{"formula": "AlB2-type YB2", "sg": "P6/mmm", "case": "neutral Y vacancy, 24-atom cell, Y-rich", "xc": "r2SCAN meta-GGA", "formation energy [eV]": 4.74}
{"formula": "ordered Mg₀.₅Zn₀.₅O", "sg": "P4/mmm, tetragonal", "case": "neutral fluorine in an interstitial position, 32-atom supercell, referenced to the pure elements", "xc": "GGA-PBEsol", "formation energy [eV]": 1.98}
{"formula": "B3 aluminum monophosphide", "case": "neutral missing aluminum atom, in the phosphorus-rich limit, using a cell of 54 atoms", "xc": "r2SCAN meta-GGA", "remark": "doubtful: it includes the strain energy of another functional's geometry", "formation energy [eV]": 4.04}
{"formula": "ordered In₀.₇₅Ga₀.₂₅Se", "sg": "P3m1, trigonal", "case": "neutral missing indium atom (site 3 of 3), 32-atom supercell, referenced to the pure elements", "xc": "DFT-LDA", "remark": "doubtful: it includes the strain energy of another functional's geometry", "formation energy [eV]": 2.54}